[ωB97M-V/C-PCM//B3LYP-D4] reaction of HF with GeH2(SiH3)–OH (model compound for SiGe) that cleaves the Ge–O linkage in aqueous solution, 3 further explicit waters, etchant at 1 mol/L, associative path (remark: this method missed its lab check): Gibbs energy of the intermediate relative to the separated reactants (adduct, 25 °C) = 5.2 kJ/mol, Gibbs energy of the product complex relative to the separated reactants (25 °C) = 6.3 kJ/mol